Simulation summary

r2SCAN+rVV10 predicts that CuTeSCl (P2₁/c, No. 14) has a Bader volume averaged over Cu sites of 14.4 Å^3, a Bader volume averaged over Te sites of 28.8 Å^3, a Bader volume averaged over S sites of 26.0 Å^3 and a Bader volume averaged over Cl sites of 26.5 Å^3.

r2SCAN predicts that Sc₂Ni₁₇C₃ (R3̄m, No. 166) has a Bader volume averaged over Sc sites of 10.6 Å^3, a Bader volume averaged over Ni sites of 11.5 Å^3 and a Bader volume averaged over C sites of 9.3 Å^3.

r2SCAN gives Sc₃Pd₂Al₄ (C2/m, No. 12) a Bader volume averaged over Sc sites of 11.6 Å^3, a Bader volume averaged over Pd sites of 29.6 Å^3 and a Bader volume averaged over Al sites of 16.4 Å^3.

r2SCAN+rVV10 gives Pr3AlN (Pm-3m) a Bader volume averaged over Pr sites of 23.8 Å^3, a Bader volume averaged over Al sites of 40.7 Å^3 and a Bader volume averaged over N sites of 14.9 Å^3.

r2SCAN gives LiMgIrO₄ (Imma, No. 74) a Bader volume averaged over Li sites of 3.4 Å^3, a Bader volume averaged over Mg sites of 4.5 Å^3, a Bader volume averaged over Ir sites of 11.6 Å^3 and a Bader volume averaged over O sites of 14.3 Å^3.

r2SCAN+rVV10 gives InSnCl3 (R3c) a Bader volume averaged over In sites of 31.0 Å^3, a Bader volume averaged over Sn sites of 24.6 Å^3 and a Bader volume averaged over Cl sites of 30.7 Å^3.

r2SCAN predicts that MgZn₃W₄O₁₆ (P2, No. 3) has a Bader volume averaged over Mg sites of 4.7 Å^3, a Bader volume averaged over Zn sites of 8.7 Å^3, a Bader volume averaged over W sites of 8.9 Å^3 and a Bader volume averaged over O sites of 12.3 Å^3.

r2SCAN predicts that Mg₈PtIn₅ (I4̄m2, No. 119) has a Bader volume averaged over Mg sites of 8.3 Å^3, a Bader volume averaged over Pt sites of 48.7 Å^3 and a Bader volume averaged over In sites of 39.8 Å^3.

r2SCAN gives AgScO₂ (P6₃/mmc, No. 194) a Bader volume averaged over Ag sites of 20.2 Å^3, a Bader volume averaged over Sc sites of 8.4 Å^3 and a Bader volume averaged over O sites of 13.3 Å^3.

r2SCAN+rVV10 predicts that Cs5TaO4Cl2 (Amm2) has a Bader volume averaged over Cs sites of 36.0 Å^3, a Bader volume averaged over Ta sites of 12.9 Å^3, a Bader volume averaged over O sites of 20.7 Å^3 and a Bader volume averaged over Cl sites of 35.2 Å^3.

r2SCAN predicts that Na₂UPuN₄ (P2/m, No. 10) has a Bader volume averaged over Na sites of 9.0 Å^3, a Bader volume averaged over U sites of 15.9 Å^3, a Bader volume averaged over Pu sites of 17.6 Å^3 and a Bader volume averaged over N sites of 16.9 Å^3.

r2SCAN predicts that Rb₃AuF₈ (P6₃mc, No. 186) has a Bader volume averaged over Rb sites of 25.8 Å^3, a Bader volume averaged over Au sites of 11.5 Å^3 and a Bader volume averaged over F sites of 16.1 Å^3.

r2SCAN gives Nb₁₄RhZn (Cmmm, No. 65) a Bader volume averaged over Nb sites of 17.3 Å^3, a Bader volume averaged over Rh sites of 20.7 Å^3 and a Bader volume averaged over Zn sites of 16.0 Å^3.

r2SCAN+rVV10 gives C₁₂H₁₁Br₂CuN₃ (P2₁, No. 4) a Bader volume averaged over Cu sites of 11.6 Å^3, a Bader volume averaged over C sites of 9.9 Å^3, a Bader volume averaged over N sites of 12.7 Å^3, a Bader volume averaged over H sites of 6.3 Å^3 and a Bader volume averaged over Br sites of 35.5 Å^3.

r2SCAN gives LaAu₂O₄ (C2/c, No. 15) a Bader volume averaged over La sites of 17.8 Å^3, a Bader volume averaged over Au sites of 16.7 Å^3 and a Bader volume averaged over O sites of 11.8 Å^3.

r2SCAN predicts that Y₂NiRh₂ (Immm, No. 71) has a Bader volume averaged over Y sites of 15.3 Å^3, a Bader volume averaged over Ni sites of 17.4 Å^3 and a Bader volume averaged over Rh sites of 23.2 Å^3.